Computed values

At the r²SCAN+U level, F6 Na4 Ni1 (R-3c) shows an avg. Bader charge (Na) of 0.90 e, an avg. Bader charge (Ni) of 1.43 e and an avg. Bader charge (F) of -0.84 e.
According to DFT-r2SCAN, F8 K1 Li2 Pb1 (P-1) has an electron mass 18° off the [1−10] direction of 3.5 m_e and an electron mass 18° off the [110] direction of 13 m_e.
According to r²SCAN+rVV10, Li1 S2 Sn1 Tl1 (C2/m) has a number of 6s electrons per thallium atom in filled states of 1.9, an occupied Tl 6s band center relative to the valence band maximum of -5.15 eV, a number of 6p electrons per thallium atom in filled states of 1.0, a number of 5s electrons per tin atom in filled states of 1.6, an occupied Sn 5s band center relative to the valence band maximum of -6.42 eV and a number of 5p electrons per tin atom in filled states of 2.0.
According to DFT-r2SCAN, YCo12B6 (R-3m) has a mean atomic volume of 9.8 A^3/atom.
At the DFT-r2SCAN level, Sr2Au3Al (Pmm2) shows a mean atomic volume of 25.6 A^3/atom.
According to r²SCAN+rVV10, In2Sn3F8 (C2/c) has an energy separation ΔE to the next valence band of 0.09 eV.
According to DFT-r2SCAN, Ag1 Ga1 Sr1 (Pnma) has an imaginary part of the dielectric constant due to interband transitions at 0.5 eV of 79, an imaginary part of the dielectric constant due to interband transitions at 0.75 eV of 54, an imaginary part of the dielectric constant due to interband transitions at 1 eV of 28, an imaginary part of the dielectric constant due to interband transitions at 1.25 eV of 18, an imaginary part of the dielectric constant due to interband transitions at 1.5 eV of 17 and an imaginary part of the dielectric constant due to interband transitions at 2 eV of 18.
At the r²SCAN+rVV10 level, C10H10Fe2O6Se2Sn (P-1) shows a number of 1s electrons per hydrogen atom in filled states of 0.7, an occupied H 1s band center relative to the valence band maximum of -5.56 eV, a number of 2p electrons per carbon atom in filled states of 2.7, an occupied C 2p band center relative to the valence band maximum of -4.79 eV, a number of 2p electrons per oxygen atom in filled states of 4.4 and an occupied O 2p band center relative to the valence band maximum of -6.26 eV.
At the DFT-r2SCAN level, Au4 Ba2 Ga1 Sn3 (P-4m2) shows an EFG tensor eigenvalue V_zz for Ba of 2.21 ×10²¹ V/m², an asymmetry parameter of the electric field gradient at Ba of 0.34, an absolute value of the nuclear quadrupole coupling constant of barium of 12.6 MHz, a highest nuclear quadrupole resonance frequency of barium of 6.42 MHz, an EFG tensor eigenvalue V_zz for Ga of -3.34 ×10²¹ V/m² and an asymmetry parameter of the electric field gradient at Ga of 0.00.
According to r²SCAN+rVV10 shifted to the HSE06 gap, Br12 Ca1 Cs4 Ge3 (Im-3m) has a RI (long-wavelength limit) of 2.24, a high-frequency dielectric constant ε_∞ of 5.00, a refractive index at 589 nm of 2.71, a photon energy at which the direct absorption coefficient reaches 1 μm⁻¹ of 2.15 eV, a computed E_onset − E_g of 0.02 eV and a photon energy at which the direct absorption coefficient reaches 10 μm⁻¹ of 2.48 eV.
According to r²SCAN+rVV10, La3GeN (Pm-3m) has a first-neighbor distance r(La–N) of 2.50 Å and a first-neighbor distance r(La–Ge) of 3.54 Å.
According to DFT-r2SCAN, LiMoO2(AsO4) (Pna21) has an average electron effective mass of 6.40 m_e.